## AlGaN2 in P3m1, no. 156
r²SCAN+rVV10 results
bulk modulus: 207 GPa

## PbAgEr(11-21) slab in P-62m, no. 189
r2SCAN results
surface energy: 0.97 J/m²

## Zn5TeSe4 in I-4m2, no. 119
r2SCAN results
density: 5.37 g/cm³
energy above competing phases: 15 meV/atom
cohesive energy: 2.75 eV/atom

## Au5Sc4Ca in P4/mmm, no. 123
r2SCAN results
formation energy: -0.85 eV per atom